* CoCu(100) slab (C2/m), 14.4 Å film: PBE mean distance to the nearest neighbour 2.422 Å, distance between the film's outermost nuclei 12.46 Å, shortest distance between two atoms 2.315 Å
* PdNiGeSi(010) slab (P2_1/m), 3.4 Å film: PBE density of states within about 0.2 eV of the Fermi level 0.592 states/eV per atom